Calculations on the Mössbauer hyperfine parameters of 119Sn in Pd2 Pt1 Rh1 Sn2 (space group Pmc21, no. 26) with r²SCAN yield a mean isomer shift against CaSnO3 or SnO2 of 1.44 mm/s.

With r²SCAN, we obtain for MnNi2CuN (space group P4/mmm) an electrons per atom (filled shells, N 2p) of 4.4 and a band centre from the Fermi level (filled shells, N 2p) of -6.62 eV.

With r2SCAN+rVV10, we obtain for the Mössbauer hyperfine parameters of 121Sb in Cl6 Cs1 Sb1 (space group C2/c, no. 15) an isomer shift against InSb (Sb) of 4.72 mm/s, a quadrupole coupling (Sb) of 0.58 mm/s, a field gradient Vzz (Sb) of -1.32 ×10²¹ V/m² and a field gradient's asymmetry (Sb) of 0.70.

With r2SCAN+rVV10 shifted to the HSE06 gap, we obtain for Cu1 Sn1 Te3 Y1 (space group P21/m, no. 11) a calculated onset above band gap of 0.73 eV, an onset of direct absorption at 10 per μm of 1.93 eV, a direct absorption at 589 nm of 18 per μm and an efficiency of an ideal solar cell 0.5 μm thick by direct absorption of 17.3 %.